Task: estimate the HSE06 result for oxygen vacancy in TaN(001)/a-HfO2/TaN(001) stack with oxygen content raised by 4.8 atoms per nm² (within the amorphous HfO2 layer, d = 8.1 Å from the electrode's outermost plane, interface 2, 3 Hf neighbours, 8.0×10¹³ cm^-2) (remark: one site in one model; only metastable here; includes a wider rearrangement of the stack; not checked against measurements).
Answer: formation energy at the electrode's Fermi level (against O2 molecules) 5.68 eV, scavenging energy to move this site's O into the electrode (negative if favourable) (in a vacancy of N that the electrode already has) 4.14 eV and energy to move this site's O to the nearer interface (negative if favourable) 3.15 eV

Task: estimate the PBEsol on r²SCAN geometries result for the model's 6 Hf atoms bonded to six O in the monoclinic HfO2(010) in a stack of monoclinic HfO2(010) between Mo(110) electrodes with 5.6 more O per nm² (remark: atoms' shifts narrowly missed their lab check; one small model of the interface; the shift's zero is unsure by a few tenths of an eV; the frozen core made Hf's shifts 21% too large in test molecules).
Answer: mean initial-state Hf 4f binding-energy shift (relative to the mean line 3 to 5.5 Å from the metal in the monoclinic HfO2(010)) -0.09 eV, lowest initial-state Hf 4f binding-energy shift (relative to the mean line 3 to 5.5 Å from the metal in the monoclinic HfO2(010)) -0.46 eV and highest initial-state Hf 4f binding-energy shift (relative to the mean line 3 to 5.5 Å from the metal in the monoclinic HfO2(010)) 0.25 eV

Task: estimate the PBE0-D3(BJ)/SMD//B3LYP-D4 result for the aqueous reaction in which water, with the aid of H3PO4, breaks the Si-F bond on post-halogen-etch silicon (modeled as the cluster Si(SiH3)3-F) (1 M etchant, +3 explicit H2O, direct reaction, no adduct formed) (remark: this method missed its lab check; the change with temperature is unreliable).
Answer: log10 of the Eyring rate per bond in s⁻¹ (80 °C, 1 mol/L of etchant) 0.2 and log10 of the Eyring rate per bond in s⁻¹ (160 °C, 1 mol/L of etchant) 0.6

Q: What does r2SCAN give for substitutional Cl at the O site in a-InGaZnO with In:Ga:Zn = 1:2:1 (where the host O had one 1.86 Å bond to Ga and two bonds to In of 2.06 and 2.16 Å) (remark: a learned potential made the glass; not checked against measurements; one site in one model; may include the glass's own relaxation; the ion has left its site, so it's more like an interstitial near a neutral vacancy)?
A: The transition level below conduction band (+1/-1) is -0.34 eV.

Q: What does r²SCAN+rVV10 give for an m-HfO2 (011) slab in vacuum (P21/c, 8 cation layers) (peroxide-type oxygen adsorption on both sides, 1 O per side per 37 Å² cell) (remark: the same calculation in HSE06 missed its lab check; the k-mesh can miss a band edge)?
A: The ionisation energy (from the bulk band edge, mean of both faces) is 7.69 eV.

Task: estimate the scalar-relativistic r²SCAN result for an isolated V⁰–Ru⁰ atom pair (different orbitals for different spins, lowest state found).
Answer: expectation value of S² (0.6 Å apart) 3.76, expectation value of S² (0.7 Å apart) 0.77, expectation value of S² (0.8 Å apart) 0.77, expectation value of S² (0.9 Å apart) 0.78, expectation value of S² (1 Å apart) 0.78 and expectation value of S² (1.1 Å apart) 0.80

Task: estimate the HSE06 on r²SCAN geometries result for a Zn atom (neighbours O at 1.93, 1.94, 2.00 and 2.04 Å; nearest metal Zn at 2.99 Å; 4.14 Å from the defect) at an O vacancy holding two H (charge +1; as two H on metals; the missing O was bonded to 4 Zn; nearest metals Zn at 1.7 Å, Zn at 2.0 Å, Zn at 2.5 Å, Zn at 3.2 Å and Zn at 3.5 Å) in amorphous In-Zn-O with In:Zn = 1:3 (remark: a learned potential made the glass; the structure isn't a minimum in HSE06; this form is never the stable one in HSE06).
Answer: net s spin on the atom (in its PAW sphere) -0.003 electrons, net p spin on the atom (in its PAW sphere) 0.001 electrons and net d spin on the atom (in its PAW sphere) 0.012 electrons

Q: What does PBE0-D3(BJ)/SMD//B3LYP-D4 give for H2SO4 + Hf(OH)3(OHf(OH)3) → S(O)2(OH)(OHf(OH)3) + Hf(OH)4 (in aqueous solution) (solutes in molecular (undissociated) form, 1 M in pure water, implicit solvation only) (remark: checked against only a few measurements)?
A: The Gibbs energy of reaction at 25 °C is -30.5 kJ/mol.

Task: estimate the scalar-relativistic r²SCAN result for an isolated pair of neutral H and Rh atoms (lowest electronic state found, classical scattering by the repulsive part of the potential, H striking Rh at rest, by laboratory energy) (remark: not checked against measurements).
Answer: nuclear stopping cross section (at 101 eV) 2.00 eV Å², nuclear stopping cross section (at 303 eV) 2.97 eV Å², nuclear stopping cross section (at 1010 eV) 3.53 eV Å² and nuclear stopping cross section (at 3029 eV) 3.36 eV Å²

Q: What does r²SCAN with HSE06 band edges give for a P_i center in cubic SrTiO3 in Pm-3m (remark: a lower state may be missing; a charge may not be stable; a further charge may be stable)?
A: The highest stable charge is 5 e.

Task: estimate the r²SCAN on r²SCAN+rVV10 geometries result for the reaction Si-O + NH3 → Si-NH2 + H-O of one molecule with one Si-O bond in amorphous-phase Si2N2O (for one representative 1.64 Å Si–O bond, attacked Si coordinated by 1 O and 3 N, leaving O by 2 Si, Si–O–Si angle 114°) (remark: not checked against measurements; a learned potential made the glass; other bonds change too).
Answer: energy of the molecule beside the bond before it reacts (relative to the free gas and the empty glass) 0.67 eV

Task: estimate the RPBE//rev-vdW-DF2 result for adsorbed SiHCl3 on Si-terminated NbSi2(10-12) (remark: the same calculation in rev-vdW-DF2 missed its lab check; some starts fell apart, so it may be short-lived).
Answer: adsorption energy (negative if bound) 0.21 eV and formation energy (against HCl(g), SiH4(g) and H2(g)) -1.93 eV

Q: What does ωB97M-V//ωB97X-D3(BJ) give for the product complex of the vapor-phase ligand redistribution IrF6 + SiH2Cl2 → IrClF5 + SiH2ClF (quartet spin state) (remark: not checked against measurements; strong spin-orbit coupling is left out)?
A: The enthalpy at 298 K relative to the separated reactants is -85.6 kJ/mol.

Task: estimate the RPBE on rescaled rev-vdW-DF2 geometries result for I in place of one Si atom in the top plane of the Si-terminated IrSi(011) surface (axes b < a < c) (remark: the same calculation in rev-vdW-DF2 missed its lab check on pure metals; reference state: a whole plane shifted sideways, so it may depend on the slab's size).
Answer: segregation energy (from the like site 4.5 Å deep, negative if this site is favored) -3.28 eV

Q: What does HISS give for the B_Si-V_Si complex in diamond cubic Si in Fd-3m (total magnetic moment 0 μB for q = +1 and 1 μB for q = 0) (remark: the carrier changes its orbital on the way; from an extrapolated curve; such barriers missed their lab check, and real ones can be far lower)?
A: The classical capture barrier from the configuration-coordinate curves (electron capture at charge +1) is 1.32 eV.

Q: What does r²SCAN+rVV10//rev-vdW-DF2 give for the Al(N(CH3)2)3Br surface species on the Al-terminated (110) facet of γ-phase TiAl (remark: the same calculation in rev-vdW-DF2 missed its lab check; the slab's lower magnetic state isn't used)?
A: The formation energy (against Al(s), HBr(g), CH4(g), NH3(g) and H2(g)) is 1.33 eV.

Q: What does PBE0-D3(BJ)//ωB97X-D3(BJ) give for the gas-phase silylation AlH(CH3)2 + Si2H6 → Al(SiH3)(CH3)2 + SiH4 (remark: not checked against measurements)?
A: The reaction enthalpy at 298 K is -3.5 kJ/mol.

Q: What does rev-vdW-DF2 give for Si impurity at the coincidence-matched Rh(111)/bilayer-graphene heterointerface (1 solute per 0.81 nm², 13:16 surface-cell coincidence, twist 13.9°, graphene strain -1.6% and -1.6%) (remark: the same calculation in r2SCAN missed its lab check; an idealized interface, with no sites tried inside the graphene)?
A: The Rice-Wang change in the work of separation per solute atom (negative if embrittling) (solute on the graphene fracture surface) is 5.74 eV.

Task: estimate the rev-vdW-DF2//r²SCAN+rVV10 result for the reaction C2H5S* + H2 → EtSH + H* at a full inhibitor layer of ethanethiol (bound by EtSH → C2H5S* + ½ H2; 6.1 per nm²) on Cu(111) (clean surface) (simulation cell cross-section 1.48 nm²) (remark: r2SCAN+rVV10 missed its lab check on layers' densities and losses).
Answer: reaction energy (from the separated reactants to the adsorbed products) 0.48 eV, reaction energy (from the separated reactants to the separated products) 1.07 eV and desorption energy of the gaseous product 0.59 eV

Q: What does transition-state theory on optB88-vdW//r²SCAN+rVV10 give for the reaction Ru(acac)2(CO)2 → Ru(acac)2(CO)* + CO* (Ru(acac)2(CO)2 = bis(acetylacetonato)dicarbonylruthenium) at a full inhibitor layer of aniline (bound by aniline → C6H6N* + ½ H2; 1.9 per nm²), less one molecule per cell, on bare Ru(0001) (1.57 nm² cell, gas at 10 Pa) (remark: not checked against measurements; with estimated vibrations)?
A: The Arrhenius activation energy of the reaction from the adsorbed state (250 °C) is 0.15 eV, the log10 of the rate constant of the reaction from the adsorbed state in s⁻¹ (250 °C) is 11.6, the log10 of the reverse rate constant in s⁻¹ (250 °C) is 6.6 and the log10 of the reaction probability per collision (250 °C) is 0.0.

Q: What does HSE06 on r²SCAN geometries give for Ge:Al (Fd-3m, 3.12 at.% substitutional, N_Al = 1.4×10²¹ cm⁻³) (neutral dopants arranged periodically, fixed undoped r2SCAN cell, without spin-orbit interaction, Ec evaluated at L) (remark: not checked against measurements)?
A: The number of free holes per dopant is 1.

Q: What does PBE0-D3(BJ)//ωB97X-D3(BJ) give for the loss of NCO from Al(NCO)2 to give Al(NCO) in the gas phase (remark: not checked against measurements)?
A: The bond dissociation energy at 0 K is 3.32 eV.

Task: estimate the HSE06 result for substitutional F on the O site in amorphous In-Zn-O (In:Zn = 1:5) (O site with original O–Zn bond lengths of 1.94, 1.94, 1.96 and 1.96 Å, EF at the CBM, referenced to ½F2 and ½O2) (remark: a learned potential made the glass; not checked against measurements; one site in one model; includes a lasting rearrangement of the glass).
Answer: formation energy (charge +1) -0.80 eV and formation energy (charge -1) 0.61 eV

Q: What does BEEF-vdW on rescaled rev-vdW-DF2 geometries give for tantalum incorporated at one Si lattice site 3.0 Å beneath the NiSi2(111) surface (Si-terminated) (remark: the same calculation in rev-vdW-DF2 missed its lab check on pure metals)?
A: The substitution energy (Ta taken from solid Ta, Si returned to solid Si) is 0.57 eV and the segregation energy (from the like site 4.6 Å deep, negative if this site is favored) is -0.24 eV.

Task: estimate the HSE06//r²SCAN+rVV10 result for initially bare β-Si3N4(10-10), after adsorbing 9.1 Cl per nm² (1.32 nm² cell) (remark: a rebuilt layer, which a real surface needn't reach).
Answer: highest occupied level of the slab's upper half (relative to vacuum) -6.23 eV and lowest unoccupied level of the slab's upper half (relative to vacuum) -2.16 eV

Q: What does ωB97X-D3(BJ) give for the gas-phase reaction MoCl5 + SiH(NH2)3 → MoHCl4 + SiCl(NH2)3 (second reactant: a molecular model of a hydride on nitride; surface modeled: silicon nitride)?
A: The Mo-H distance (new bond in the first product) is 1.64 Å, the Mo-H Mayer bond order (new bond in the first product) is 0.92, the Hirshfeld charge on the Mo in the first product is 0.61 e, the Si-Cl distance (new bond in the second product) is 2.07 Å, the Si-Cl Mayer bond order (new bond in the second product) is 1.10 and the Hirshfeld charge on the Si in the second product is 0.44 e.

Q: What does PBE0-D3(BJ)//ωB97X-D3(BJ) give for the gas-phase dissociation ZnH(tBu) → ZnH + tBu (remark: not checked against measurements)?
A: The bond dissociation energy at 0 K is 2.34 eV.

Q: What does DD-PBE0 on HSE06 geometries give for interstitial O in HfZrO4 in Pc (polar orthorhombic phase, Hf and Zr in alternate (001) planes, charge +1, spin 1/2, about C1 symmetry) (remark: this charge is never the stable one)?
A: The net spin on all the Hf atoms is -0.01 electrons, the net spin on all the O atoms is 1.01 electrons and the net spin on all the Zr atoms is -0.01 electrons.

Q: What does ωB97M-V/SMD//B3LYP-D4 give for the second transition state in the aqueous cleavage of the B-O bond of B(OH)2-OSi(OH)3 (a cluster model of borosilicate glass) by two HF (3 further explicit waters, etchant at 1 mol/L, its parts already together, associative path; at this point: H transfer)?
A: The B-O Wiberg bond order (bond to the leaving group) is 0.69, the intrinsic atomic orbital charge on the central B is 0.95 e and the intrinsic atomic orbital charge on the leaving O is -0.88 e.

Task: estimate the r2SCAN result for P substituting for Ni at the Σ7 (321)[-111] symmetric tilt grain boundary in CsCl-type NiAl (substituting for Ni 1.3 Å from the boundary plane, one solute atom per 0.92 nm²) (remark: not checked against measurements).
Answer: segregation energy from a substitutional site in bulk NiAl (negative if bound) -1.14 eV

Task: estimate the HSE06 (relaxed in HSE06) result for substitutional Cl on the O site in amorphous Ga-Zn-O (Ga:Zn = 1:5) (O site with original O–Zn bond lengths of 1.82, 2.05, 2.12 and 2.18 Å, EF at the CBM, referenced to ½Cl2 and ½O2) (remark: a learned potential made the glass; not checked against measurements; one site in one model; in a larger cell the conduction band may take its electrons).
Answer: formation energy (charge -1) 1.72 eV

Task: estimate the LAK on r²SCAN geometries result for an In atom (bonded to 5 O at 2.05 to 2.30 Å) in amorphous InGaZnO_x (In/Ga/Zn molar ratio 4/1/1) (sample 1, generated by quenching, no defect introduced) (remark: such values missed their lab check, which had only other elements; a learned potential made the glass).
Answer: quadrupole coupling C_Q of ¹¹⁵In 113 MHz